First-principles data

r2SCAN predicts that CaZrGeO5 in No. 2 (for T = 300 K) has a κph ∥ a of 2.6 W/(m·K), a b-direction phonon thermal conductivity kph of 2.9 W/(m·K) and a lattice thermal conductivity along the c axis of 2.7 W/(m·K).